{"formula": "InMn2O6Ta", "sg": "R3", "case": "neutral antisite Ta on the Mn sublattice (Ta(Mn)) (6-fold site), supercell size: 40 atoms", "xc": "r²SCAN", "mean outward displacement of first-shell atoms from the defect site [Å]": -0.081, "maximum change in position of a host atom [Å]": 0.201}
{"formula": "B2FeInO6", "sg": "R-3", "case": "Pb-on-In substitution (Pb(In)), on 1 of 4 sublattice sites", "xc": "vdW-DF", "remark": "not the ground state", "total spin magnetic moment of the cell [μB]": 19, "highest spin magnetic moment among all atomic sites [μB]": 4.074}
{"formula": "SnV", "sg": "I4/mmm", "xc": "rMGGAC", "density of states N(E) averaged over approximately EF ± 0.2 eV [states/eV per atom]": 0.784, "average band velocity magnitude at EF [10⁵ m/s]": 3.065}
{"formula": "S3SeSi8", "sg": "Cm", "xc": "rev-vdW-DF2", "remark": "doubtful: it relaxed to a cell whose proportions differ from the given one's by over 8%", "shear modulus (VRH average) [GPa]": 27.64, "modulus of elasticity (Hill average) [GPa]": 66.86, "ω_max(Γ) of the simulation cell [1/cm]": 536.3, "excess enthalpy over a mechanical mixture of Cmcm Si2Se and Cmcm Si2S [meV atom⁻¹]": 0.314, "Poisson's ratio νH in the Hill approximation": 0.209}
{"formula": "(100)-oriented C3HfSi2 surface", "sg": "Imm2", "case": "4.8 Å thin film", "xc": "GGA-PBEsol", "γ_surf [J m-2]": 2.28}
{"formula": "Fe5Pt", "sg": "P-1", "xc": "GGA-PBEsol", "net magnetic moment μ [μB per atom]": 2.25}
{"formula": "(110)-oriented AgAu4Mn surface", "sg": "P4/mmm", "case": "9.5 Å thin film", "xc": "PBEsol+DMFT", "remark": "not the ground state", "largest local d moment surviving at long times in the paramagnet [μB]": 4.031, "largest unscreened (instantaneous) d-shell local moment [μB]": 4.095}
{"formula": "NiPd2Si8Ti5", "sg": "Pm", "xc": "r²SCAN", "heat of formation [eV atom⁻¹]": -0.54}
{"formula": "Cd4S4SeSn4Te3", "sg": "Fmm2", "xc": "LDA", "theoretical band gap Eg [eV]": 0.00}
{"formula": "CuRh2Zr", "sg": "Fm-3m", "xc": "GGA-PBEsol", "density of states N(E) averaged over approximately EF ± 0.4 eV [states/eV per atom]": 0.726}
{"formula": "(110)-oriented In8Sn3 surface", "sg": "C2/m", "case": "13.0 Å thin film", "xc": "WC", "remark": "doubtful: it includes the strain energy of another functional's geometry", "γ_surf [J m-2]": 0.52}
{"formula": "(110)-oriented CoFe2Ni2Pt surface", "sg": "P4mm", "case": "7.3 Å thin film", "xc": "r²SCAN", "remark": "doubtful: it includes the strain energy of another functional's geometry", "γ_surf [J m-2]": 2.23}